First-principles data

compound & space group & system & functional & strain normal to the plane (at 1.4% shear strain) [%] & strain normal to the plane (at 3.5% shear strain) [%] & strain normal to the plane (at 7% shear strain) [%] & strain normal to the plane (at 10.5% shear strain) [%] & strain normal to the plane (at 12.2% shear strain) [%] & strain normal to the plane (at 14% shear strain) [%] \\
\hline
Al$_{3}$Sc & Pm$\bar{3}$m & L1₂ structure, superimposed hydrostatic tension of 2 GPa, (111)[11$\bar{2}$] shear, other stresses relaxed, stress and strain relative to the dilated cell & DFT-r2SCAN & 0.0 & 0.1 & 0.5 & 1.2 & 1.7 & 2.2 \\